DFT results

Within r²SCAN, Ga₂PtMgBa (Imm2) is found to have a resistivity times mean free path along worst axis of 21.1 ×10⁻¹⁶ Ω m². CuPt₂Mg (I4/mmm) was studied in r²SCAN, where its resistivity times mean free path along worst axis equals 11.1 ×10⁻¹⁶ Ω m². Zn₁₁AgMg₁₇ (Cm) was studied in r²SCAN, where its resistivity times mean free path along worst axis equals 18.8 ×10⁻¹⁶ Ω m². Ga₆CuPd₅ (Cmmm) was studied in r²SCAN, where its resistivity times mean free path along worst axis equals 13.4 ×10⁻¹⁶ Ω m². Within r²SCAN, In₃ZnPd₄ (P4/mmm) is found to have a resistivity times mean free path along worst axis of 12.2 ×10⁻¹⁶ Ω m². Within r²SCAN, Co3Pt12Cu (P4/mmm) is found to have a resistivity times mean free path along worst axis of 9.15 ×10⁻¹⁶ Ω m² and a spin polarisation of current of 25 %. Within r²SCAN, MnMoLa₂Si₂C (Cm) is found to have a resistivity times mean free path along worst axis of 53.3 ×10⁻¹⁶ Ω m². ZrYSi₂ (Amm2) was studied in r²SCAN, where its resistivity times mean free path along worst axis equals 39.0 ×10⁻¹⁶ Ω m².